Computed values

At the DFT (r2SCAN) level, rhombohedral Ta2CuBe3 (#166) shows a largest atom-resolved magnetic moment of 0.16 μ_B, a Js of 0.08 T, an abs(P(EF)) of 55 % and a ferromagnetic stabilization energy relative to the lowest competing magnetic order of 3 meV per magnetic atom.

At the r2SCAN+U+rVV10 level, monoclinic V3TeI7 (#8) shows a largest atom-resolved magnetic moment of 2.08 μ_B, a Js of 0.19 T and a ferromagnetic stabilization energy relative to the lowest competing magnetic order of 3 meV per magnetic atom.